Simulation summary

Na₂PbMnP₂O₈ [P3̄m1, #164] | revTPSS | magnetic moment 0.4 μB per atom
MnNi₅ [P6̄2m, #189], ε_biax = -2.25% in the (0001) plane, all other strains zero | DFT-r2SCAN | magnetic moment 1.1 μB per atom